DFT results

Compound & System & Functional & Remark & Isotropic ²⁹Si hyperfine coupling a [MHz] & Axial ²⁹Si hyperfine coupling b (A∥ = a + 2b) [MHz] \\
\hline
c-elemental silicon & $\mathrm{C_{i}}$-$\mathrm{As_{Si}}$, charge 0, spin 1/2, about Cs symmetry, nucleus: Si with 1 C at 1.86 Å and 3 Si at 2.32 to 2.43 Å, 1.86 Å from the atom with the most spin & HSE06 hybrid DFT & sensitive to the k-mesh; the isotropic part lacks core polarization & 34.7 & -0.56 \\